At the r²SCAN-D4/SMD//B3LYP-D4 level, the aqueous-phase attack of the H2F3⁻ ion that cleaves the Si–N bond of Si(NHSiH3)(NH2)2-NHSiH3 (a cluster representing silicon nitride) (extra explicit waters: 3, etchant: 1 M, mechanism: associative) (remark: this method missed its lab check) shows a Gibbs energy of the reactant complex relative to the separated reactants (25 °C) of -8.2 kJ/mol, a Gibbs energy of the first transition state relative to the separated reactants (Si-F forms, 25 °C) of 16.0 kJ/mol, a Gibbs energy of the first intermediate relative to the separated reactants (adduct, 25 °C) of -47.9 kJ/mol, a Gibbs energy of the second transition state relative to the separated reactants (2 H transfers, 25 °C) of -37.4 kJ/mol, a Gibbs energy of the second intermediate relative to the separated reactants (adduct, 25 °C) of -63.2 kJ/mol and a Gibbs energy of the third transition state relative to the separated reactants (Si-F forms, 25 °C) of -18.9 kJ/mol.

At the r²SCAN on HSE06 geometries level, La on Hf's site next to interstitial H in HfSiO4 [I41/amd] (charge +2, spin 1, about C1 symmetry, nucleus: Si with 4 O at 1.60 to 1.65 Å, 1.65 Å from the atom with the most spin) (remark: the defect's images may have set the spin's place; the isotropic part lacks core polarization) shows an isotropic ²⁹Si hyperfine coupling a of 12.0 MHz and an axial ²⁹Si hyperfine coupling b (A∥ = a + 2b) of -0.36 MHz.

According to rev-vdW-DF2, the reaction Mo((CH3)3CN)2Cl2* → Mo(CH3C(CH2)(CH3)N)((CH3)3CN)Cl2* + H* on Mo(110) precovered with 9.1 NH per nm² (1.75 nm² surface supercell) (remark: this method missed its lab check on clean surfaces' barriers; the layer rearranges into a higher form than its reference, and a lower one may exist; the layer has a lower arrangement that the search missed) has an activation barrier from the adsorbed reactant of 0.98 eV.

At the r²SCAN+rVV10 level, perovskite SrHfO3 with 1 Hf replaced by C in a supercell of 8 formula units (cell and ions fully relaxed at 0 GPa, P1) (remark: not checked against measurements) shows a share of O in the valence band edge of 0.93, a share of Hf in the conduction band edge of 0.75, a share of Sr in the conduction band edge of 0.11 and a share of O in the conduction band edge of 0.10.

At the ωB97M-V//ωB97X-D3(BJ) level, the gas-phase dissociative ionization e⁻ + Te(OH)(OtBu) → Te(OH)⁺ + OtBu + 2 e⁻ (remark: not checked against measurements) shows a thermochemical threshold energy at 0 K of 11.03 eV.

At the r²SCAN+rVV10 level, the reaction Se-Se + HCl → Se-Cl + H-Se of one molecule with one Se-Se bond in glassy As2Se3 (at one 2.35 Å bond picked for a low transition state and for a low product, with the attacked Se bonded to 1 Se and 1 As, and the leaving Se to 1 Se and 1 As at an angle of 92° to the bond) (remark: a learned potential made the glass; the highest of 2 saddles) shows a calculated gap of the cell at Γ (at the transition state) of 1.35 eV.

At the hybrid DFT (HSE06) level, an O dangling bond (backed by one Si) with added H near the interface of SiO2 on Si(001) under 1.5% biaxial compression (5.4 Å from interface 1 on the amorphous SiO2 side) (remark: one site in one model; a nearby site is lower; a lower state of another sort isn't counted; a lower structure may be missing; this method missed its lab check) shows a binding energy (positive if bound) relative to interstitial H 5.6 Å into the amorphous SiO2 (Fermi level at the VBM of Si) of 3.58 eV, a binding energy (positive if bound) relative to interstitial H 5.6 Å into the amorphous SiO2 (Fermi level at mid-gap of Si) of 3.58 eV and a binding energy (positive if bound) relative to interstitial H 5.6 Å into the amorphous SiO2 (Fermi level at the CBM of Si) of 3.58 eV.

According to rev-vdW-DF2, the dissociation of adsorbed H2O2 into adsorbed OOH and H on Cl-precovered Rh(111) (6.0 Cl atoms per nm²) (1.01 nm² surface supercell) (remark: this method missed its lab check on clean surfaces' barriers; any barrier to entering the layer is left out) has an energy of the transition state relative to the gas-phase reactant of 0.06 eV.